First-principles data

hybrid DFT (HSE06) predicts that Co at the Ni position (12-fold site) in LaNi$_6$Cu$_6$ (#12) (1-in-12 replacement) has an electronic density of states near the Fermi level (within about 0.4 eV) of 0.265 states/eV per atom, a spin polarization ratio near the Fermi energy of -1.31 % and a largest atomic spin magnetic moment of 1.882 μ_B.
DFT (r2SCAN) gives a neutral Y vacancy (next to 3 Ge, 2 Se and 1 Te) in Y$_6$Ge$_3$Se$_2$Te (#12) (supercell of 36 atoms) an electronic density of states near the Fermi level (within about 0.4 eV) of 0.313 states/eV per atom.
TM predicts that Fe at the Pt position (next to 12 Pt) in Pt$_7$Cu (#225) (1-in-28 replacement) has an electronic density of states near the Fermi level (within about 0.4 eV) of 1.057 states/eV per atom, a spin polarization ratio near the Fermi energy of 0.50 % and a largest atomic spin magnetic moment of 3.146 μ_B.
mBEEF predicts that Mo3SnS7Te (P3m1) has an electronic density of states near the Fermi level (within about 0.4 eV) of 0.085 states/eV per atom.